crystal, symmetry, case, method, remark, substitutional energy [eV]
cubic SrSi2, -, "As_{Si}, on 1 of 16 sublattice sites", MS2, doubtful: it includes the strain energy of another functional's geometry, -0.18
tetragonal TaW7, P4/mmm, "Pb_{Ta}, on 1 of 4 sublattice sites", DFT-HSE06, -, 3.94
trigonal ordered SnS1.5Se0.25Te0.25, P3m1, "Ta_{Sn} (site 4 of 4), on 1 of 16 sublattice sites", HSE06+D3(BJ), -, -1.08
Hf5Ge3, P63/mcm, "Pb substituting for Hf (8-fold site), 1 in 20", DFT-r2SCAN, doubtful: two programs disagree under PBEsol, 3.41
HfPt2NiSi4, Pm, "Al substituting for Si (next to 2 Ni), 1 in 16", vdW-DF2, doubtful: it includes the strain energy of another functional's geometry, -0.83
tetragonal CaSnN2, I-42d, "P_{N}, on 1 of 16 sublattice sites", MACE-MPA-0+D3(BJ) (machine-learned potential), -, 0.37
rhombohedral InGaZnO4, R3m, "Na_{In}, on 1 of 7 sublattice sites", MACE-MPA-0 (machine-learned potential), -, 2.34
cubic Ni2SiO4, Fd-3m, "Ti_{Si}, on 1 of 4 sublattice sites", vdW-DF2, -, -1.65
trigonal TaCo2P2, P-3m1, "Te_{P}, on 1 of 12 sublattice sites", PET-OMAD-S (machine-learned potential), -, 3.13
cubic Hf2Ru6C, Fm-3m, "B_{C}, on 1 of 4 sublattice sites", DFT-HSE06, -, -0.36
hexagonal Zr4RuAlC2, P-6m2, "N_{C}, on 1 of 8 sublattice sites", PET-MAD-S 1.6 (machine-learned potential), -, -2.04
MoPt2Si3, Pmc21, "Co substituting for Pt (10-fold site), 1 in 8", PET-OMat-S (machine-learned potential), -, 0.51
orthorhombic Ba3Ir4Ge16, Fmmm, "Ca_{Ba} (18-fold site), on 1 of 6 sublattice sites", PET-OMAD-S (machine-learned potential), -, 0.69
L12 TiAl3, Pm-3m, "Pt_{Al}, on 1 of 24 sublattice sites", MS-PBEl, doubtful: it includes the strain energy of another functional's geometry, -2.67
trigonal In2Ga4P5As, P3m1, "Cd_{Ga} (site 2 of 4), on 1 of 16 sublattice sites", DFT-PBEsol, -, 1.18
monoclinic Cu2CdSnS2Se2, C2, "Br_{Se}, on 1 of 8 sublattice sites", DFT (LDA), doubtful: it includes the strain energy of another functional's geometry, 0.11
cubic RhBiS, P213, "Pb_{Bi}, on 1 of 8 sublattice sites", DFT-HSE06, doubtful: it includes the strain energy of another functional's geometry, 0.81
monoclinic GaAl2P3, Pm, "S_{P} (site 4 of 6), on 1 of 12 sublattice sites", DFT-HSE06, doubtful: it includes the strain energy of another functional's geometry, 0.71
tetragonal Y2Co2Zn, P4/mbm, "Al_{Zn}, on 1 of 6 sublattice sites", DFT-PBEsol, "doubtful: the cells may be in different spin or electronic states, so their differences needn't come from the stated change", -0.50
rhombohedral Sr3Sc4O9, R3, "Y_{Sr} (site 3 of 3), on 1 of 6 sublattice sites", DFT-r2SCAN, -, 0.23
monoclinic ordered MoSe0.5Te1.5, P2/m, "P_{Se}, on 1 of 4 sublattice sites", DFT-r2SCAN, doubtful: it includes the strain energy of another functional's geometry, 1.14
TiCu2Al, Fm-3m, "Ag substituting for Cu, 1 in 16", DFT-HSE06, -, 0.73
AlB2-type ZrB2, P6/mmm, "W_{Zr}, on 1 of 8 sublattice sites", TM, doubtful: it includes the strain energy of another functional's geometry, 2.62
Cu3Au-type VIr3, -, "Pt_{V}, on 1 of 8 sublattice sites", SOGGA, -, 2.49